First-principles data

- K3Li2Bi4 (I4/mmm): r2SCAN+rVV10, from the optical spectrum plasma energy of the free electrons 6.40 eV
- Ta2WB2 (P4/mbm): PBEsol, fully quasi-harmonic mean linear thermal expansion at 300 K in the full quasi-harmonic approximation by PBEsol 4.9 10⁻⁶/K
- RbAuI3 (C2/m): r2SCAN+rVV10 density 5.54 g/cm³, energy above competing phases -10 meV/atom, cohesive energy 2.55 eV/atom
- Ni2GaAl2Si (P-4m2): r2SCAN, for the best-conducting or the mean polarisation energy of the lowest plasmon for the best-conducting or the mean polarisation 17.30 eV
- NbSeS2 (P-1): r2SCAN+rVV10 calculated least direct gap 0.69 eV
- PbICl (lead chloride iodide) (R-3m): DFT-r2SCAN electronic permittivity 4.96
- Na3RhSi (P-6m2): r2SCAN, for the best-conducting or the mean polarisation energy of the lowest plasmon for the best-conducting or the mean polarisation 7.15 eV
- TiO(SO4) (titanium oxysulfate) (P2_12_12_1), window: 120 400: r2SCAN+rVV10 (remark: with a line 82% as strong at 202 cm⁻¹) strongest Raman line between 120 and 400 cm⁻¹ 289 cm⁻¹